Calculated properties

* PdPtAu₆ in P4/mmm, No. 123: r2SCAN (remark: metallic, and in good metals electrons carry most of the heat) K/μ 7.59, longitudinal acoustic velocity 3.30 km/s, transverse sound velocity 1.10 km/s, mean sound speed 1.26 km/s, Debye temp. 146 K, minimal lattice thermal conductivity (k_min) 0.47 W/(m·K)
* Sr₅Ga₄ in C2/m, No. 12: r2SCAN (remark: metallic, and in good metals electrons carry most of the heat) K/μ 1.72, longitudinal acoustic velocity 3.36 km/s, transverse sound velocity 1.92 km/s, mean sound speed 2.13 km/s, Debye temp. 199 K, minimal lattice thermal conductivity (k_min) 0.39 W/(m·K)
* La₃MgAlS₇ in P6₃, No. 173: r2SCAN K/μ 1.91, longitudinal acoustic velocity 4.93 km/s, transverse sound velocity 2.74 km/s, mean sound speed 3.05 km/s, Debye temp. 318 K, minimal lattice thermal conductivity (k_min) 0.71 W/(m·K)
* Sr₂ZnGa₂ in C2/m, No. 12: r2SCAN (remark: metallic, and in good metals electrons carry most of the heat) K/μ 1.63, longitudinal acoustic velocity 3.76 km/s, transverse sound velocity 2.19 km/s, mean sound speed 2.42 km/s, Debye temp. 243 K, minimal lattice thermal conductivity (k_min) 0.51 W/(m·K)
* Ba₂CuGa₃Ge₄ in P4̄m2, No. 115: r2SCAN (remark: metallic, and in good metals electrons carry most of the heat) K/μ 2.43, longitudinal acoustic velocity 3.83 km/s, transverse sound velocity 1.97 km/s, mean sound speed 2.21 km/s, Debye temp. 235 K, minimal lattice thermal conductivity (k_min) 0.55 W/(m·K)
* HfTiAg in P4/nmm, No. 129: r2SCAN (remark: metallic, and in good metals electrons carry most of the heat) K/μ 2.24, longitudinal acoustic velocity 4.38 km/s, transverse sound velocity 2.32 km/s, mean sound speed 2.59 km/s, Debye temp. 291 K, minimal lattice thermal conductivity (k_min) 0.71 W/(m·K)
* In₇IrVO₈ in F4̄3m, No. 216: r2SCAN K/μ 2.67, longitudinal acoustic velocity 5.16 km/s, transverse sound velocity 2.58 km/s, mean sound speed 2.89 km/s, Debye temp. 345 K, minimal lattice thermal conductivity (k_min) 0.92 W/(m·K)
* Mg₃Zn₄Al₂ in C2/m, No. 12: r2SCAN (remark: metallic, and in good metals electrons carry most of the heat) K/μ 2.31, longitudinal acoustic velocity 4.88 km/s, transverse sound velocity 2.56 km/s, mean sound speed 2.86 km/s, Debye temp. 329 K, minimal lattice thermal conductivity (k_min) 0.83 W/(m·K)
* Ti₆CoCu in I4/mmm, No. 139: r2SCAN (remark: metallic, and in good metals electrons carry most of the heat) K/μ 2.17, longitudinal acoustic velocity 6.13 km/s, transverse sound velocity 3.28 km/s, mean sound speed 3.66 km/s, Debye temp. 437 K, minimal lattice thermal conductivity (k_min) 1.1 W/(m·K)
* Y₆As₃P₂S in C2/m, No. 12: r2SCAN (remark: metallic, and in good metals electrons carry most of the heat) K/μ 1.42, longitudinal acoustic velocity 5.82 km/s, transverse sound velocity 3.51 km/s, mean sound speed 3.88 km/s, Debye temp. 403 K, minimal lattice thermal conductivity (k_min) 0.87 W/(m·K)
* HfTiO₄ in P2/c, No. 13: r2SCAN K/μ 2.33, longitudinal acoustic velocity 6.39 km/s, transverse sound velocity 3.34 km/s, mean sound speed 3.74 km/s, Debye temp. 508 K, minimal lattice thermal conductivity (k_min) 1.5 W/(m·K)
* YMoO4 in C2/c: r2SCAN+U K/μ 2.16, longitudinal acoustic velocity 6.82 km/s, transverse sound velocity 3.65 km/s, mean sound speed 4.08 km/s, Debye temp. 527 K, minimal lattice thermal conductivity (k_min) 1.5 W/(m·K)
* Mg₄IrAu₃ in P4/mmm, No. 123: r2SCAN (remark: metallic, and in good metals electrons carry most of the heat) K/μ 2.26, longitudinal acoustic velocity 3.91 km/s, transverse sound velocity 2.06 km/s, mean sound speed 2.31 km/s, Debye temp. 269 K, minimal lattice thermal conductivity (k_min) 0.68 W/(m·K)
* Y₄GeSb₂Se in P2/m, No. 10: r2SCAN+rVV10 (remark: metallic, and in good metals electrons carry most of the heat) K/μ 1.60, longitudinal acoustic velocity 4.72 km/s, transverse sound velocity 2.76 km/s, mean sound speed 3.06 km/s, Debye temp. 303 K, minimal lattice thermal conductivity (k_min) 0.63 W/(m·K)
* CaZn₃O₄ in Cm, No. 8: r2SCAN K/μ 4.68, longitudinal acoustic velocity 5.75 km/s, transverse sound velocity 2.35 km/s, mean sound speed 2.65 km/s, Debye temp. 336 K, minimal lattice thermal conductivity (k_min) 1.0 W/(m·K)
* Ba₈InSn₂ in C2/m, No. 12: r2SCAN (remark: metallic, and in good metals electrons carry most of the heat) K/μ 1.73, longitudinal acoustic velocity 2.50 km/s, transverse sound velocity 1.43 km/s, mean sound speed 1.58 km/s, Debye temp. 131 K, minimal lattice thermal conductivity (k_min) 0.23 W/(m·K)
* Ag₃BO₃ in R3̄c, No. 167: r2SCAN K/μ 6.95, longitudinal acoustic velocity 3.76 km/s, transverse sound velocity 1.31 km/s, mean sound speed 1.49 km/s, Debye temp. 185 K, minimal lattice thermal conductivity (k_min) 0.62 W/(m·K)
* NbNiRu in Amm2, No. 38: r2SCAN (remark: metallic, and in good metals electrons carry most of the heat) K/μ 2.62, longitudinal acoustic velocity 6.06 km/s, transverse sound velocity 3.05 km/s, mean sound speed 3.42 km/s, Debye temp. 423 K, minimal lattice thermal conductivity (k_min) 1.2 W/(m·K)
* Ta₄Nb₅In in P4/mmm, No. 123: r2SCAN (remark: metallic, and in good metals electrons carry most of the heat) K/μ 3.56, longitudinal acoustic velocity 4.51 km/s, transverse sound velocity 2.04 km/s, mean sound speed 2.30 km/s, Debye temp. 259 K, minimal lattice thermal conductivity (k_min) 0.69 W/(m·K)
* Fe₃Co₂ in I4/mmm, No. 139: r2SCAN (remark: metallic, and in good metals electrons carry most of the heat) K/μ 1.83, longitudinal acoustic velocity 6.42 km/s, transverse sound velocity 3.61 km/s, mean sound speed 4.01 km/s, Debye temp. 529 K, minimal lattice thermal conductivity (k_min) 1.5 W/(m·K)
* Bi3IrO7 in Cmcm: r2SCAN (remark: metallic, and in good metals electrons carry most of the heat) K/μ 2.27, longitudinal acoustic velocity 4.88 km/s, transverse sound velocity 2.57 km/s, mean sound speed 2.87 km/s, Debye temp. 355 K, minimal lattice thermal conductivity (k_min) 0.96 W/(m·K)
* NaSr4Sb3O12 in P21/c: r2SCAN K/μ 1.86, longitudinal acoustic velocity 6.08 km/s, transverse sound velocity 3.40 km/s, mean sound speed 3.78 km/s, Debye temp. 475 K, minimal lattice thermal conductivity (k_min) 1.3 W/(m·K)
* ReTe₂Cl₁₂ in P1̄, No. 2: r2SCAN+rVV10 K/μ 2.25, longitudinal acoustic velocity 2.57 km/s, transverse sound velocity 1.36 km/s, mean sound speed 1.52 km/s, Debye temp. 151 K, minimal lattice thermal conductivity (k_min) 0.33 W/(m·K)
* Co₂CrO₅ in C2/c, No. 15: r2SCAN+U K/μ 1.56, longitudinal acoustic velocity 8.31 km/s, transverse sound velocity 4.89 km/s, mean sound speed 5.42 km/s, Debye temp. 774 K, minimal lattice thermal conductivity (k_min) 2.3 W/(m·K)
* Y5Cu2Al in I4/mcm: r2SCAN (remark: metallic, and in good metals electrons carry most of the heat) K/μ 3.96, longitudinal acoustic velocity 3.90 km/s, transverse sound velocity 1.70 km/s, mean sound speed 1.92 km/s, Debye temp. 195 K, minimal lattice thermal conductivity (k_min) 0.48 W/(m·K)
* AgZnCoF₆ in Cc, No. 9: r2SCAN+U K/μ 3.85, longitudinal acoustic velocity 3.93 km/s, transverse sound velocity 1.73 km/s, mean sound speed 1.95 km/s, Debye temp. 245 K, minimal lattice thermal conductivity (k_min) 0.73 W/(m·K)
* Sc₂Pt₂Ga in Immm, No. 71: r2SCAN (remark: metallic, and in good metals electrons carry most of the heat) K/μ 3.18, longitudinal acoustic velocity 4.46 km/s, transverse sound velocity 2.10 km/s, mean sound speed 2.36 km/s, Debye temp. 268 K, minimal lattice thermal conductivity (k_min) 0.70 W/(m·K)
* Pr2Zn5Pb in Cmcm: r2SCAN (remark: metallic, and in good metals electrons carry most of the heat) K/μ 1.57, longitudinal acoustic velocity 4.10 km/s, transverse sound velocity 2.41 km/s, mean sound speed 2.67 km/s, Debye temp. 287 K, minimal lattice thermal conductivity (k_min) 0.65 W/(m·K)
* Sc₅RhGa₄ in P4/mmm, No. 123: r2SCAN (remark: metallic, and in good metals electrons carry most of the heat) K/μ 2.50, longitudinal acoustic velocity 5.08 km/s, transverse sound velocity 2.59 km/s, mean sound speed 2.91 km/s, Debye temp. 329 K, minimal lattice thermal conductivity (k_min) 0.82 W/(m·K)
* MgPd2Al in P4/mmm: r2SCAN (remark: metallic, and in good metals electrons carry most of the heat) K/μ 2.84, longitudinal acoustic velocity 5.03 km/s, transverse sound velocity 2.46 km/s, mean sound speed 2.76 km/s, Debye temp. 334 K, minimal lattice thermal conductivity (k_min) 0.91 W/(m·K)
* AgScTiS4 in Imma: r2SCAN K/μ 3.04, longitudinal acoustic velocity 5.49 km/s, transverse sound velocity 2.62 km/s, mean sound speed 2.95 km/s, Debye temp. 320 K, minimal lattice thermal conductivity (k_min) 0.79 W/(m·K)
* Ba2Bi2O2Se3 in C2/m: r2SCAN+rVV10 K/μ 1.75, longitudinal acoustic velocity 3.37 km/s, transverse sound velocity 1.92 km/s, mean sound speed 2.13 km/s, Debye temp. 214 K, minimal lattice thermal conductivity (k_min) 0.45 W/(m·K)